## BaYPt<sub>2</sub>Zn<sub>2</sub>(10-11) surface (P-3m1), top layer Pt, then Zn and, on the other side, top layer Y, then Pt
DFT (r2SCAN) results
avg. surface energy γ<sub>s</sub>: 1.05 J/m²
mean direction-averaged surface stress (tensile positive): 0.3 N/m

## Ba4SrAu3 (Cc), (102) surface, ending in BaAu0.5 (out of Ba4SrAu2) over half a plane of Au, Ba3Sr0.5Au1.5 (out of Ba4SrAu2) and Au and, on the other side, ending in BaSr0.5Au0.5 (out of Ba4SrAu2) over half a plane of Au, Ba3SrAu1.5 (out of Ba4SrAu2) and Au
DFT (r2SCAN) results
avg. surface energy γ<sub>s</sub>: 0.50 J/m²
mean direction-averaged surface stress (tensile positive): 0.2 N/m

## Nb<sub>2</sub>Te<sub>3</sub>(40-1) surface (C2/m), top layer Te, then Nb, Te and Nb and, on the other side, top layer Te, then Nb, Te and Te
r²SCAN+rVV10 results
avg. surface energy γ<sub>s</sub>: 0.59 J/m²
mean direction-averaged surface stress (tensile positive): 0.9 N/m

## Zr6SiSb2 (P-62m), (0001) surface, ending in Zr3Sb2 over Zr3Si and, on the other side, ending in Zr3Si over Zr3Sb2
DFT (r2SCAN) results
avg. surface energy γ<sub>s</sub>: 1.87 J/m²
mean direction-averaged surface stress (tensile positive): 1.1 N/m